Simulation summary

Formula; Space group; Method; Bulk modulus B [GPa]
Ca3Au2AgIn3; P-62m; PET-OMAD-S (machine-learned potential); 57
Ga4Na4As3P; P1; PET-OMAD-S (machine-learned potential); 35
Hg2Zn2SSe3; R3m; Stillinger-Weber (force field); 65
Pt2VSe5Te; P3m1; r²SCAN+rVV10; 43